With PBE+U, we obtain for monoclinic Ca3 Mn1 O6 Sc1 (C2/c) a magnetization M of 0.36 Bohr magnetons per atom.
With DFT (r2SCAN), we obtain for tetragonal Fe6 Mn1 Pt1 (P4/mmm) a magnetization M of 2.62 Bohr magnetons per atom.
Calculations on rhombohedral Cd1 Cu3 O8 Si1 Sn1 (R3m) (under biaxial strain of -3% in the (0001) plane, other dimensions fixed) with DFT (PBEsol) yield a magnetization M of 0.21 Bohr magnetons per atom.
With DFT (PBEsol), we obtain for MnFe2Pd4Ni5 (Pmm2) a magnetization M of 1.19 Bohr magnetons per atom.
Calculations on monoclinic Mg2 Nb2 Ni1 O8 (C2/c) with PBE+U yield a magnetization M of 0.15 Bohr magnetons per atom.
Calculations on Rb3Cr5O9 (P31m) with DFT (r2SCAN) yield a magnetization M of 0.88 Bohr magnetons per atom.
Calculations on rhombohedral Co1 Ni2 Pd2 (R3m) (lattice parameters set to CoNi2Cu2 values) with vdW-DF yield a magnetization M of 0.69 Bohr magnetons per atom.
With DFT (LDA), we obtain for monoclinic Mn2 Mo1 O7 Sn1 (Cm) (biaxial ε∥ = -2%, (001) plane) a magnetization M of 0.91 Bohr magnetons per atom.
Calculations on cubic Al4 Fe1 Hg1 Se8 (F-43m) with DFT (r2SCAN) yield a magnetization M of 0.29 Bohr magnetons per atom.
With optB88-vdW, we obtain for VPtSe4 (P2/m) (at 1 GPa) a magnetization M of 0.20 Bohr magnetons per atom.
Calculations on Co2NiPt (I4/mmm) with DFT (PBE) yield a magnetization M of 1.14 Bohr magnetons per atom.
Calculations on trigonal Ag2 Al1 As1 Co2 (P3m1) with optB86b-vdW (remark: doubtful) yield a magnetization M of 0.00 Bohr magnetons per atom.